DFT results

PBE gives monoclinic ordered Ga0.75In0.25P (Cm) a ⟨d⟩ from the P site to its 4 NNs of 2.436 Å.
r²SCAN gives β-magnesium pyrophosphate (C2/m) a ⟨d⟩ from the P site to its 4 NNs of 1.532 Å.
PBE gives InGa5Al2P8 (Cm) a ⟨d⟩ from the P site to its 4 NNs of 2.410 Å.
rev-vdW-DF2 predicts that P2SiWO8 (Pm) has a ⟨d⟩ from the P site to its 4 NNs of 1.775 Å.
PBEsol gives monoclinic cadmium metaphosphate (CdP2O6) (C2/m) a ⟨d⟩ from the P site to its 4 NNs of 1.690 Å.
PBE gives monoclinic InAlGaP3 (Cm) a ⟨d⟩ from the P site to its 4 NNs of 2.450 Å.
PBEsol predicts that Pb3P2O8 (C2) has a ⟨d⟩ from the P site to its 4 NNs of 1.557 Å.
PBE gives monoclinic GaAl2N2P (P2_1) a ⟨d⟩ from the P site to its 4 NNs of 2.351 Å.
PBE predicts that monoclinic InGa2AlP4 (Pm) has a ⟨d⟩ from the P site to its 4 NNs of 2.435 Å.
r²SCAN predicts that monoclinic iridium diphosphide (IrP2) (P2_1/c) has a ⟨d⟩ from the P site to its 4 NNs of 2.336 Å.
r²SCAN gives monoclinic GaAl5P6 (Cm) a ⟨d⟩ from the P site to its 4 NNs of 2.368 Å.
PBEsol gives BaCaMg4P4 (P2/m) a ⟨d⟩ from the P site to its 4 NNs of 2.606 Å.